Calculated properties

Al5P4Sb [I-4], (001) biaxial strain, ε = -4.5%
functional: r2SCAN
strain energy Es: 39.01 meV atom⁻¹
mean in-plane stress (negative in compression): -6.628 GPa